Computed values

## VNbO<sub>4</sub> [Cmmm, orthorhombic], (001)-layered antiferromagnetic order
PBE+U results
remark: doubtful: it includes the strain energy of another functional's geometry
energy relative to the ferromagnetically initialized configuration: 314.3 meV per V atom

## ScVZn<sub>2</sub> [P4/mmm, tetragonal], (110)-layered antiferromagnetic order
LDA results
remark: doubtful: it includes the strain energy of another functional's geometry
energy relative to the ferromagnetically initialized configuration: -14.68 meV per V atom

## VAlO<sub>3</sub> [R3c, rhombohedral], treated as non-magnetic
PBE results
remark: doubtful
energy relative to the ferromagnetically initialized configuration: 706.8 meV per V atom

## cubic SrVO<sub>3</sub>, treated as non-magnetic
PBEsol results
remark: doubtful: it includes the strain energy of another functional's geometry
energy relative to the ferromagnetically initialized configuration: 4.90 meV per V atom

## karelianite (V<sub>2</sub>O<sub>3</sub>), (10-10)-layered antiferromagnetic order
r2SCAN results
remark: doubtful: it includes the strain energy of another functional's geometry
energy relative to the ferromagnetically initialized configuration: -86.32 meV per V atom

## A15 V<sub>3</sub>Ga, (111)-layered antiferromagnetic order
WC results
remark: doubtful: it includes the strain energy of another functional's geometry
energy relative to the ferromagnetically initialized configuration: 1.35 meV per V atom

## V<sub>6</sub>GaSn [Pm-3, cubic], (111)-layered antiferromagnetic order
PBE results
remark: doubtful: it includes the strain energy of another functional's geometry
energy relative to the ferromagnetically initialized configuration: 1.82 meV per V atom

## VSiC<sub>2</sub> [P3m1, trigonal], treated as non-magnetic
PBEsol results
remark: doubtful: it includes the strain energy of another functional's geometry
energy relative to the ferromagnetically initialized configuration: 2.44 meV per V atom

## WVO<sub>4</sub> [P2<sub>1</sub>/c, monoclinic], (001)-layered antiferromagnetic order
PBE+U results
remark: doubtful: it includes the strain energy of another functional's geometry
energy relative to the ferromagnetically initialized configuration: 196.2 meV per V atom

## BaVSe<sub>3</sub> [P6<sub>3</sub>/mmc, hexagonal], treated as non-magnetic
LDA results
remark: doubtful: it includes the strain energy of another functional's geometry
energy relative to the ferromagnetically initialized configuration: 22.30 meV per V atom

## CrVO4-type PVO<sub>4</sub>, treated as non-magnetic
PBE results
remark: doubtful: it includes the strain energy of another functional's geometry
energy relative to the ferromagnetically initialized configuration: 705.1 meV per V atom

## alpha-VSO<sub>5</sub>, treated as non-magnetic
PBEsol results
energy relative to the ferromagnetically initialized configuration: 353.1 meV per V atom

## spinel Mg<sub>2</sub>VO<sub>4</sub>, treated as non-magnetic
LAK results
remark: doubtful: it includes the strain energy of another functional's geometry
energy relative to the ferromagnetically initialized configuration: 489.7 meV per V atom

## A15 V<sub>3</sub>Al, treated as non-magnetic
r²SCAN+rVV10 results
remark: doubtful: it includes the strain energy of another functional's geometry
energy relative to the ferromagnetically initialized configuration: 16.26 meV per V atom

## HfVS<sub>4</sub> [C2/m, monoclinic], treated as non-magnetic
SCAN results
remark: doubtful: it includes the strain energy of another functional's geometry
energy relative to the ferromagnetically initialized configuration: 271.3 meV per V atom

## Hf3VCN3 [Amm2], spins alternating (001) planes
optB88-vdW results
remark: doubtful: it includes the strain energy of another functional's geometry
energy relative to the ferromagnetically initialized configuration: 10.15 meV per V atom

## tetragonal PbVO<sub>3</sub>, (110)-layered antiferromagnetic order
LDA results
remark: doubtful: it includes the strain energy of another functional's geometry
energy relative to the ferromagnetically initialized configuration: -16.17 meV per V atom

## V3Se4 [C2/m], spins alternating (010) planes
vdW-DF-cx results
remark: doubtful: it includes the strain energy of another functional's geometry
energy relative to the ferromagnetically initialized configuration: 0.59 meV per V atom

## Mg<sub>4</sub>VN<sub>4</sub> [P-43m, cubic], treated as non-magnetic
PBEsol results
energy relative to the ferromagnetically initialized configuration: 89.54 meV per V atom

## ZrVPt<sub>2</sub>Si<sub>2</sub> [Pmn2<sub>1</sub>, orthorhombic], (001)-layered antiferromagnetic order
LAK results
remark: doubtful: it includes the strain energy of another functional's geometry
energy relative to the ferromagnetically initialized configuration: -0.36 meV per V atom

## NbWV<sub>2</sub>O<sub>8</sub> [Cmm2, orthorhombic], treated as non-magnetic
r2SCAN results
remark: doubtful: it includes the strain energy of another functional's geometry
energy relative to the ferromagnetically initialized configuration: 332.1 meV per V atom

## CsVI<sub>3</sub> [P6<sub>3</sub>/mmc, hexagonal], treated as non-magnetic
PBEsol results
energy relative to the ferromagnetically initialized configuration: 1021 meV per V atom

## VSi<sub>5</sub>C<sub>6</sub> [P3m1, trigonal], (0001)-layered antiferromagnetic order
LDA results
remark: doubtful: it includes the strain energy of another functional's geometry
energy relative to the ferromagnetically initialized configuration: -0.01 meV per V atom

## LaYV<sub>2</sub>O<sub>6</sub> [P-3m1, trigonal], treated as non-magnetic
r2SCAN results
remark: doubtful: it includes the strain energy of another functional's geometry
energy relative to the ferromagnetically initialized configuration: 790.1 meV per V atom

## InVSe<sub>4</sub> [P2<sub>1</sub>/c, monoclinic], (001)-layered antiferromagnetic order
PBE results
remark: doubtful: it includes the strain energy of another functional's geometry
energy relative to the ferromagnetically initialized configuration: 86.36 meV per V atom

## BaVO2S [Pmm2], spins alternating (100) planes
r²SCAN+rVV10 results
remark: doubtful: it includes the strain energy of another functional's geometry
energy relative to the ferromagnetically initialized configuration: 72.24 meV per V atom

## HfNbV<sub>2</sub>O<sub>8</sub> [P2, monoclinic], (001)-layered antiferromagnetic order
optB86b-vdW results
remark: doubtful: it includes the strain energy of another functional's geometry
energy relative to the ferromagnetically initialized configuration: 126.9 meV per V atom

## VSeO<sub>4</sub> [P2<sub>1</sub>/c, monoclinic], treated as non-magnetic
r2SCAN results
energy relative to the ferromagnetically initialized configuration: 380.5 meV per V atom

## AuVO<sub>2</sub> [R-3m, rhombohedral], (0001)-layered antiferromagnetic order
LDA results
remark: doubtful: it includes the strain energy of another functional's geometry
energy relative to the ferromagnetically initialized configuration: 1.88 meV per V atom

## HfVN<sub>2</sub> [P4/mmm, tetragonal], treated as non-magnetic
PBE results
remark: doubtful: it includes the strain energy of another functional's geometry
energy relative to the ferromagnetically initialized configuration: 47.04 meV per V atom